DFT results

Task: estimate the transition-state theory on rev-vdW-DF2//r2SCAN+rVV10 (no better than guessing on published processes) result for the initial uptake of tricarbonyl(2,3-dimethylbutadiene)ruthenium with no inhibitor on bare Ru(0001) versus 4H-SiC(0001), with one OH on each top Si atom (precursor at 10 Pa) (remark: this method missed its lab check on sticking probabilities; first steps on ideal surfaces, not a film's selectivity; this approach missed its lab check on selectivity; uptake on Ru(0001) may be too high; uptake on hydroxylated SiC is rough).
Answer: log10 of the uptake rate on Ru(0001) over that on hydroxylated SiC at 150 °C 26.6, log10 of the uptake rate on Ru(0001) over that on hydroxylated SiC at 250 °C 22.9 and log10 of the uptake rate on Ru(0001) over that on hydroxylated SiC at 350 °C 20.3